| Compound | System | Method | Remark | Result |
|---|---|---|---|---|
| dissociation of Si(CH$_{3}$)$_{2}$(OC(CH$_{3}$)(CHC(CH$_{3}$)(O)))* into Si(CH$_{3}$)(OC(CH$_{3}$)(CHC(CH$_{3}$)(O)))* and CH$_{3}$* on Ni(111) | - | rev-vdW-DF2 | - | Si-C distance in the transition state (breaking bond) 2.26 Å; magnitude of the transition state's imaginary frequency (rigid slab) 160 cm-1; net Bader charge on the adsorbate in the transition state -0.32 e; zero-point correction to the forward barrier -0.04 eV |
| perovskite LaYbO3 | stress-free, space group Pnma | PBEsol | not checked against measurements | lowest zone-center optical phonon (20-atom cell, no LO-TO splitting) 75 cm-1; highest zone-center optical phonon (20-atom cell, no LO-TO splitting) 634 cm-1 |
| bare W(110) slab | reaction Ru(tmm)(CO)3 → C7H5O3Ru* + H* (by C-H scission; Ru(tmm)(CO)3 = tricarbonyl(trimethylenemethane)ruthenium) at a full inhibitor layer of aniline (bound by aniline → C6H6N* + ½ H2; 2.0 per nm²), surface cell area 1.48 nm² | rev-vdW-DF2//r2SCAN+rVV10 | not checked against measurements | transition-state energy (relative to the separated reactants) -0.93 eV; activation barrier (from the adsorbed state) 3.56 eV; shift of the transition-state energy by the inhibitor (inhibited less uninhibited surface, each at its best site) 4.07 eV |
| CH$_{3}$C(CH)NC(CH$_{3}$)N/NiAl(110) with mixed Al/Ni termination | - | optB88-vdW//rev-vdW-DF2 | the same calculation in rev-vdW-DF2 missed its lab check | formation energy (against CH4(g), NH3(g) and H2(g)) 4.94 eV |
| bare Ru(0001) | band of the antisymmetric C-H stretch of CH3 bonded to N (the lower in wavenumber of 2 such; 4 modes per cell) at the reacting site after the step Hf(NMe2)4 → Hf(NMe2)3* + NMe2*, 1.0 nm² cell | r2SCAN+rVV10 | the product may have lower forms | mean length of the stretching bonds 1.103 Å; Cartesian force constant between the bond's two atoms (along the bond) 26.9 eV/Å² |
| fluorosilicate glass (SiOF) with 7% F (modelled as Si36F8O68) | one Cl2 molecule, at one cell's bottleneck, in a ring of 9 Si and 9 O atoms, centred 2.36 Å from the nearest atom of the undisturbed glass, closest contact Cl to O 2.72 Å | PBE0-D3(BJ) on r2SCAN+rVV10 geometries | not checked against measurements; the glass is a bond-switching model | barrier to permeation (highest point of the easiest path through the glass, relative to the free gas) 1.03 eV; barrier to diffusion (highest point of the easiest path through the glass, relative to the lowest site) 1.43 eV |
| rutile cell of 8 TiO$_{2}$ formula units with 2 Ti replaced with Al and 1 O atom removed | (101) film held at 50% of the full epitaxial strain for a SnO$_{2}$ substrate, most favorable configuration found, space group P1, ideal rutile coordinate system | LDA | the same calculation in r2SCAN+rVV10 missed its lab check; the cell is polar, so this may be a frozen ferroelectric's response; r2SCAN+rVV10 missed a lab check of how strain shifts anatase's soft mode; undoped rutile TiO2 comes out much too soft | soft-mode frequency along a 244 cm-1; soft-mode frequency along b 244 cm-1; soft-mode frequency along c 127 cm-1; soft-mode share of the ionic permittivity along a 0.11; soft-mode share of the ionic permittivity along b 0.12; soft-mode share of the ionic permittivity along c 0.60 |
| monoclinic P21/c Hf$_{0.5}$Zr$_{0.5}$O$_{2}$ with 3.12% cation-site Ba doping and 1.56% of O sites vacant for charge compensation | zero external stress, random alloy modelled by one Zr$_{16}$Hf$_{15}$BaO$_{63}$ SQS | r2SCAN | - | mean static permittivity (at fixed strain) 19.3; lowest principal static permittivity (at fixed strain) 16.0; middle principal static permittivity (at fixed strain) 20.6; highest principal static permittivity (at fixed strain) 21.3 |